With r2SCAN+D3(BJ), we obtain for an As_P center in orthorhombic NaHgPO4 (Cmcm, orthorhombic) (1 in 4) an energy of substitution of 4.1 eV.
Calculations on an In_Ga center (12-fold site) in hexagonal IrGa2 (P-62m, hexagonal) (1 in 18) with r2SCAN+SOC yield a density of states within about 0.4 eV of the Fermi energy of 0.281 states/eV per atom.
With r2SCAN, we obtain for the (100) surface of Au2Ag3Zn6 (C2/m) (18.7 Å film) a density of states within about 0.2 eV of the Fermi energy of 0.275 states/eV per atom.
With optB88-vdW, we obtain for orthorhombic Rb2CuTaSe4 (010) (Fddd, orthorhombic) (6.9 Å film) (remark: doubtful: it includes the strain energy of another functional's geometry) a specific surface energy of 0.3 J/m2.
With PBEsol, we obtain for Co substituting for V in Ca3VN3 (Cmcm) (1 in 4) a cell spin magnetic moment of 2 Bohr magnetons and a maximum local spin moment of 1.183 Bohr magnetons.
Calculations on orthorhombic SrCa2PdAl3Ge2 (Amm2, orthorhombic) with MACE-MPA-0 (machine-learned potential) yield an E_f of -0.6 eV/atom.
Calculations on a (11-20) slab of KIrF6 (about 8 Å thick (on the ordered crystal's own axes), with Cl for the outermost F) with r2SCAN yield an electron affinity χ of 6.9 eV.
Calculations on a Cl_Se center (site 3 of 4) in orthorhombic Ti2WMoSe8 (Imm2, orthorhombic) (1 in 16) with PET-OMat-S (machine-learned potential) (remark: doubtful: it includes the strain energy of another functional's geometry) yield an energy of substitution of -1.2 eV.
With r2SCAN, we obtain for tetragonal LaSnSe (P4/nmm, tetragonal) a density of states within about 0.2 eV of the Fermi energy of 0.444 states/eV per atom.
Calculations on a neutral V_Cu center (next to 8 Ag and 4 Cu) in monoclinic Ag5Cu3 (Cm, monoclinic) (32-atom cell, Cu-rich) with TM (remark: doubtful: it includes the strain energy of another functional's geometry) yield an E_form of 1.1 eV.
Calculations on a (101) film of CuGa2Te4 (about 10 Å thick (on the ordered crystal's own axes), with S for the outermost Te) with v2-sregTM yield a density of states within about 0.2 eV of the Fermi energy of 0.601 states/eV per atom.
With PBEsol, we obtain for a neutral N_i center in monoclinic ScIn6GaN8 (Pm, monoclinic) (32-atom cell) a cell spin magnetic moment of 0.969 Bohr magnetons and a maximum local spin moment of 0.268 Bohr magnetons.
Calculations on a Ga_Se center in monoclinic YSeO3F (P21/c, monoclinic) (1 in 4) with mBEEF yield a cell spin magnetic moment of 1 Bohr magnetons and a maximum local spin moment of 0.318 Bohr magnetons.
With r2SCAN, we obtain for a neutral V_Co center in trigonal Co2GaGe2 (P-3m1, trigonal) (30-atom cell) an average outward movement of the atoms coordinating the defect site of -0.018 angstrom and a largest displacement magnitude among host-lattice atoms of 0.102 angstrom.
With HSE06, we obtain for tetragonal Ti4NbRu5 (110) (P4/mmm, tetragonal) (6.5 Å film) an electron work function of 4.6 eV.
With PET-OMat-S (machine-learned potential), we obtain for SnSiGe2C4 (I212121) an E_f of 0.3 eV/atom.
With PBEsol, we obtain for orthorhombic Na2LiBa3SbBi2 (Amm2, orthorhombic) a directionally averaged hole effective mass (harmonic mean) of 0.169 mₑ, a VRH shear modulus G of 18.13 GPa, a Young's modulus E in the Hill approximation of 44.58 GPa, a frequency of the highest optical mode at Γ in the computed cell of 240.6 cm⁻¹, a formation energy referenced to the P-62m phases of Na3Ba3SbBi2 and Li3Ba3SbBi2 of -1.615 meV per atom and a ν (Hill average) of 0.229.
Calculations on a neutral V_Al center (site 1 of 9) in monoclinic Pt4NiCuAl9 (Cm, monoclinic) (45-atom cell, from the pure elements) with PET-OMat-S (machine-learned potential) yield an E_form of 1.6 eV.
Calculations on monoclinic VInF3 (110) (C2/m, monoclinic) (11.1 Å film) with r2SCAN yield an average nearest-neighbor distance ⟨dNN⟩ of 2.020 angstrom, a z_max − z_min of the slab's atomic positions of 9.701 angstrom and a minimum atomic pair distance r_min of 1.916 angstrom.
Calculations on tetragonal Hf2Co2In (100) (P4/mbm, tetragonal) (3.5 Å film) with HSEsol yield an electron work function of 3.5 eV.
With r2SCAN, we obtain for a neutral Si_Cu center in tetragonal Cu2HgSiSe4 (I-42m, tetragonal) (32-atom cell) an average outward movement of the atoms coordinating the defect site of 0.026 angstrom and a largest displacement magnitude among host-lattice atoms of 0.562 angstrom.
Calculations on orthorhombic Pt2PdB (Cmcm, orthorhombic) with r2SCAN yield an E_f of -0.2 eV/atom.
Calculations on hexagonal MoPt5 (P-62m, hexagonal) with PBEsol yield a softest optical mode frequency at q = 0 (negative if unstable) of 77.76 cm⁻¹.
With r2SCAN, we obtain for a Sn_La center in rhombohedral Ba2LaTaO6 (R-3, rhombohedral) (1 in 4) an energy of substitution of 6.2 eV.